Computed values

Compound  Symmetry  System  experiment  Theory  Remark  Ionization potential (IP) [eV]
orthorhombic lanthanum cobaltite (LaCoO3)  Pnma  (0 0 1) slab, 5.4 Å thick film  -  HISS  doubtful: this k-mesh is coarse for a metal  7.23
MnGa2O4  C2/m  (110) surface, 5.7 Å film  -  PBEsol  not the ground state  4.24
rhombohedral InScO3(11-20) surface  R3m  6.8 Å thick film  -  HSE06  -  7.07
alpha-quartz SiO2  P3221  (0001) surface, 5.5 Å film  SiO2 (amorphous): ionisation energy 9.4 eV  r²SCAN+rVV10  -  8.60
orthorhombic potassium cyanide (KCN)  Pmmn  (0 0 1) slab, 5.3 Å thick film  -  N12-SX  -  7.34
rhombohedral PbSnPo2(10-10) surface  R-3m  8.0 Å thick film  -  PBEsol  -  4.49
tetragonal K4OBr2(1 0 0) surface  I4/mmm  7.7 Å thick film  -  vdW-DF2  -  3.03
monoclinic zinc tungstate (ZnWO4)  P2_1/c  (0 1 0) slab, 11.7 Å thick film  -  PBEsol  -  7.44